Calculated properties

formula & space group & case & theory & remark & result \\
\hline
HfO$_2$(001) (monoclinic, clean surface) & - & surface Hf atom (bonded to 4 O, and to 2 O of the adsorbate; 0.8 Å below the adsorbate-free surface's top heavy atom) beside intact adsorbed CoCp(CO)2, coverage 0.95 per nm² & r2SCAN ΔSCF on r2SCAN+rVV10 geometries & its lab check passed, but had no case like this; the surface is metastable, as it has a lower form; a bond of the surface opens; less sure for a transition metal in a compound & initial-state Hf 4f7/2 chemical shift referenced to the substrate signal -0.22 eV \\
p(2×1)-O/Mo(110) (0.5 ML, threefold hollow) & - & C atom (bonded to 3 H and N; one of 8 alike) of intact adsorbed Ti(NMe2)4, coverage 0.89 per nm² & r2SCAN+rVV10 & at best metastable, as a reacted form is lower & shortest C–H bond 1.09 Å; longest C–H bond length 1.10 Å; interatomic distance between bonded C and N atoms 1.47 Å; height above the topmost non-hydrogen atom of the adsorbate-free surface 1.8 Å \\
amorphous Ga-Zn-O with Ga:Zn = 5:1 & - & Ga atom (bonded to 4 O; 3.67 Å from the defect) at an O vacancy (charge 0; the missing O was bonded to 3 Ga; nearest metals Ga at 1.5 Å, Ga at 1.7 Å, Ga at 2.4 Å, Ga at 3.1 Å and Ga at 3.4 Å) & HSE06 on r2SCAN geometries & such values missed their lab check; a learned potential made the glass & quadrupole interaction constant C_Q of the ⁷¹Ga nucleus 7.9 MHz \\
gas-phase ligand exchange AlH(CH3)2 + Al(N(CH3)2)3 → Al(N(CH3)2)(CH3)2 + AlH(N(CH3)2)2 & - & - & ωB97X-D3(BJ) & - & change in entropy from reactants to products at 298 K and 1 bar 7.7 J/(mol K); zero-point energy correction to the reaction enthalpy 2.7 kJ mol⁻¹ \\
bare zinc-blende ZnS(110) & - & Hf atom (bonded to 4 Cl, and to 2 S and Zn of the surface) of intact adsorbed HfCl4, coverage 0.82 per nm² & PBEsol ΔSCF on r2SCAN+rVV10 geometries & its lab check passed, but had no case like this; its calibration, in a metal, may not carry over; less sure, as electrons probably drifted into a level that the hole pulls down; less sure for a transition metal in a compound & Hf 4f7/2 binding energy (referenced to the vacuum level of the adsorbate-free surface, calibrated to one measured line) 22.33 eV \\
amorphous In-Ga-O with In:Ga = 3:1 & - & O atom (bonded to 4 In at 2.15 to 2.20 Å), defect-free, quenched sample 8 & r2SCAN with semicore states & such values missed their lab check; a learned potential made the glass & ¹⁷O QCC (C_Q) 1.20 MHz \\
α-cristobalite SiO$_2$(101) surface with 4.9 single silanol groups per nm² & - & band of the symmetric N-H stretch of NH2 bonded to Hf (one mode per cell) at the reacting site after the step O-HfI3* + NH3 → O-HfI2(NH2)* + HI (earlier: HfI4 binds at O-H and loses I as HI), 1.6 nm² cell & rev-vdW-DF2 & not checked against measurements; the product may have lower forms & IR band intensity per simulation cell (electric field along the surface normal) 0.3 km/mol \\
reaction Ir(MeCp)(cod)* → Ir(MeCp)* + cod* on Ir(100) & - & cod: 1,5-cyclooctadiene & optB88-vdW//rev-vdW-DF2 & the same calculation in rev-vdW-DF2 missed its lab check; the path may rise further; only an estimate, as no saddle converged & transition-state energy relative to the adsorbed reactant 1.62 eV; saddle-point energy with respect to the gaseous reactant -0.09 eV \\
single Cr adatom on monolayer MoSe$_2$ & - & - & transition-state theory on r2SCAN+rVV10 & this method missed its lab check on barriers & jump rate per path along the easiest diffusion direction at 25 °C 7.3e+08 s⁻¹; jump rate per path along the easiest diffusion direction at 100 °C 4.1e+09 s⁻¹; jump rate per path along the easiest diffusion direction at 250 °C 3e+10 s⁻¹; jump rate per path along the easiest diffusion direction at 400 °C 8.9e+10 s⁻¹ \\
reaction CH3* → CH2* + H* on Ni-terminated δ-Ni2Si(100) (axes b < a < c) precovered with 7.6 CH3 per nm² & - & 1.05 nm² cell & optB88-vdW//rev-vdW-DF2 & not checked against measurements; the layer rearranges into a higher form than its reference, and a lower one may exist; the search may have missed a lower arrangement of the layer & reaction energy E$_{rxn}$, non-interacting separate adsorbates 0.39 eV \\
(000$\bar{1}$) face of 4H-SiC with one fluorine atom bonded to every surface carbon atom & - & etch step (*Si)3CF + HF(g) → (*Si)2CHF + *SiF (HF breaking the C-Si back bond), 0.98 nm² cell & HSE06-D3(BJ)//r2SCAN+rVV10 with a ωB97M-V cluster correction & not checked against measurements; on the hexagonally stacked one of this polytype's two terraces & adsorption energy of the pre-reaction complex (negative if exothermic) -0.07 eV \\
otherwise clean Si(001)-2×1, with its top layer of Ge & - & reaction SiHCl* → SiH* + Cl* (decomposition of an adsorbed fragment; the group's Cl moves to a surface Ge atom that is two bonds from its site) bridging the two atoms of one dimer (Ge and Ge), 2.36 nm² cell & RPBE//r2SCAN+rVV10 & r2SCAN+rVV10 missed its lab check on barriers; other bonds change too & energy barrier 1.18 eV; reverse barrier 0.63 eV \\
niobium nitride Nb$_4$N$_3$ & I4/mmm, tetragonal & Pt diffusion via vacancies, on Nb's site, paired with a vacancy of Nb & r2SCAN meta-GGA & this method missed its lab check & E$_a$ for diffusion at constant c$_v$ 3.21 eV \\
MgAl2O4 spinel & Fd-3m & Ce on Al's site & DD-RSH-CAM & less sure for a partly filled d or f shell; a charge may not be stable; the host's gap may be too wide; not checked against measurements & double acceptor level (2-/-) above E$_v$ 9.03 eV; double acceptor level (2-/-) below E$_c$ 0.21 eV \\
H-transfer step from adsorbed CH$_3$N(CH$_2$)CH$_2$ to the Pt(111) surface, CH$_3$N(CH$_2$)CH$_2$* → CH$_2$N(CH$_2$)CH$_2$* + H* & - & - & harmonic transition-state theory on RPBE//rev-vdW-DF2 & - & log10 k$_{fwd}$ (s⁻¹) at 200 °C 6.7; log10 k$_{fwd}$ (s⁻¹) at 300 °C 7.9; log10 k$_{fwd}$ (s⁻¹) at 400 °C 8.7; log10(k$_{rev}$/s⁻¹) at 300 °C, per site at unit coverages 4.9 \\
thermal ALD of TiSi on Si-terminated TiSi(210) (axes b < c < a) from Ti(CH3)2Cp2, then SiCl4, then H2 & - & doses: 10 Pa for 2 s then 100 Pa for 10 s then 100 Pa for 10 s, with 5 s purges & a mean-field microkinetic model on r2SCAN+rVV10//rev-vdW-DF2 (worse than guessing on published processes) & this model missed its lab check; growth from the precursor alone may be false; the model has no sink for the precursor's carbon, so any that stays limits growth; some by-products' volatility is assumed; self-limited growth, with solid TiC favoured; the cycles swing, perhaps falsely, and their mean is taken & net growth per cycle (GPC) of Si at 400 °C 0.58 atoms/nm²; net growth per cycle (GPC) of Ti at 400 °C 0.57 atoms/nm² \\
otherwise pristine AlN(11$\bar{2}$0) surface & - & reaction NH3(g) + C2H5* → NH2* + C2H6(g) (exchange with a surface group; the molecule's H atom bonds to the surface group's C atom, and the rest of the molecule stays on the surface) at a surface Al atom, a neighbouring N bears H, 1.07 nm² cell & HSE06-D3(BJ)//r2SCAN+rVV10 & its k-points omit Γ, so the gap may be too wide & E$_{LUMO}$ − E$_{vac}$ of the slab after reaction, with any gaseous byproduct removed -1.81 eV \\
Al$_3$Sc intermetallic & Pm$\bar{3}$m, cubic & L12 structure, in shear on (001) along [110], other stresses relaxed & r2SCAN meta-GGA & - & shear stress (true) at 1.4% applied shear strain 1.22 GPa; shear stress (true) at 3.5% applied shear strain 2.95 GPa; shear stress (true) at 7% applied shear strain 5.57 GPa; shear stress (true) at 10.5% applied shear strain 7.94 GPa; shear stress (true) at 14% applied shear strain 9.91 GPa; shear stress (true) at 17.5% applied shear strain 10.9 GPa \\
added silver atom in borosilicate glass with B:Si = 4:15 & - & charge +1, Fermi level at mid-gap, mean over cells' lowest sites & DD-PBE0 on r2SCAN geometries & not checked against measurements; the glass is a bond-switching model & incorporation energy relative to an isolated Ag atom -1.44 eV \\
MFM capacitor at V = 0 (film: Pca21 Hf$_{0.5}$Zr$_{0.5}$O$_2$ (001), both electrodes: Mo (110)) & - & 8 cation planes thick, ordered alloy, bcc Mo strained to fit the film, abrupt single-domain model, polarization counted from cubic fluorite, with 1/2 O added for each outermost cation at its top interface, polarized toward the top interface & PBEsol on r2SCAN+rVV10 geometries & not checked against measurements & electric field across the film thickness (negative when opposing the polarisation) 0.0 MV/cm \\
p(2×2)-O on Ru(0001) at a quarter monolayer in hcp hollows & - & band of the bend of CH bonded to two C and Ru (the 2nd highest in wavenumber of 5 such; 2 modes per cell) at the reacting site after the step RuCp2 → C10H9Ru* + H* (RuCp2 dissociates at a C-H bond of a ring), 1.0 nm² cell & rev-vdW-DF2 & not checked against measurements; the product may have lower forms & IR band intensity per simulation cell (electric field along the surface normal) 0.2 km/mol \\
parallel bilayer of GaSe-type AlS in AbbA BccB stacking & - & sites lettered from the bottom, anions in capitals & rev-vdW-DF2 with spin-orbit coupling & not checked against measurements & ⟨φ⟩_top − ⟨φ⟩_bottom (layer averages of the electrostatic potential at the atoms) 8.2 mV \\
non-crystalline LaAlO$_3$ & - & reaction Al-O + H2 → Al-H + H-O of one molecule with one Al-O bond, at one 1.76 Å bond picked for a low transition state, with the attacked Al bonded to 4 O, and the leaving O to 1 Al and 3 La at angles of 84°, 123° and 131° to the bond & PBE0-D3(BJ) on r2SCAN+rVV10 geometries & barely checked against measurements; a learned potential made the glass; other bonds change too; probably about 0.2 eV too low, to judge by coupled cluster on molecules; the search is unsure in glasses with a metal; includes the molecule's move from another atom, where it may react more easily; the attacked bond doesn't fully break; a higher saddle may lie on the way & energy barrier relative to the most stable pre-reaction complex at the bond 0.84 eV \\
C-type Y$_2$O$_3$ & - & (Ca$_{Y}$–N$_{O}$) defect complex, charge -1, spin 1/2, on the Y site with 6 O at a mean 2.28 Å, about C1 symmetry, nucleus: O with 3 Y at 2.23 to 2.29 Å and 1 Ca at 2.31 Å, 3.03 Å from the atom with the most spin & PBEsol on HSE06 geometries & - & ¹⁷O Fermi contact term -3.39 MHz; axial component of the ¹⁷O hyperfine tensor, (A∥ − A$_{iso}$)/2 -4.19 MHz; ¹⁷O NQCC -0.34 MHz; net unpaired spin inside the atomic Voronoi polyhedron 0.026 electrons \\